{"compound": "Mo2Se4Te2Zr", "space_group": "No. 8", "method": "PET-OMAD-S (machine-learned potential)", "remark": "doubtful: it includes the strain energy of another functional's geometry", "formation energy [eV atom⁻¹]": -0.69}
{"compound": "Ag2GaS4Sr(100) surface", "space_group": "No. 121", "system": "13.5 Å thin film", "method": "r²SCAN+D3(BJ)", "electron work function [eV]": 6.18}
{"compound": "ClNaO2", "space_group": "No. 15", "method": "r²SCAN+rVV10", "average volume per atom [A^3/atom]": 14.2}
{"compound": "Si3Ge2Sn", "space_group": "Cm", "method": "r²SCAN", "formation energy [eV atom⁻¹]": 0.07}
{"compound": "CoS4Zr2", "space_group": "No. 8", "system": "P at the S position (site 4 of 4), 25% P-doped", "method": "r²SCAN", "unit-cell parameter a [angstrom]": 13.67, "b [angstrom]": 3.688, "c-axis lattice parameter [angstrom]": 6.381, "average nearest-neighbor distance at the doped site [angstrom]": 2.271, "change in cell volume per atom [%]": 5.548}
{"compound": "CoNiPt2", "system": "slab cut parallel to the (100) plane, ~9 Å thick ({110} of the parent tetragonal lattice), outermost Pt replaced by Sn", "method": "HISS", "remark": "doubtful", "electron work function [eV]": 4.64}
{"compound": "AgPt5Zn6", "space_group": "No. 65", "system": "neutral missing Pt atom (site 2 of 3), periodic cell with 36 atoms", "method": "HISS", "average DOS within approximately ±0.4 eV of the Fermi level [states/eV per atom]": 0.180}
{"compound": "GeHfIr(100) surface", "space_group": "No. 62", "system": "6.5 Å thin film", "method": "r²SCAN+D3(BJ)+SOC", "electron work function [eV]": 3.21}
{"compound": "LaO2Y", "system": "slab cut parallel to the (11-20) plane, around 13 Å in thickness, indices relative to the ordered structure's axes, outermost La exchanged for Lu", "method": "rMS-RPBEl", "electron work function [eV]": 2.31}
{"compound": "WRu2Ni2", "space_group": "Fmm2", "method": "optB88-vdW", "average volume per atom [A^3/atom]": 13.2}
{"compound": "Zr3PtN", "space_group": "Cmcm", "system": "neutral Zr vacancy (14-fold site), 30-atom cell, from the pure elements", "method": "HSE06", "remark": "doubtful: it includes the strain energy of another functional's geometry", "ΔEf [eV]": 4.30}
{"compound": "Co7Mn3Pt2", "space_group": "No. 6", "method": "N12", "average DOS within approximately ±0.4 eV of the Fermi level [states/eV per atom]": 1.591, "spin polarisation near the Fermi level [%]": 39.19, "maximum local spin moment [μ_B]": 2.435}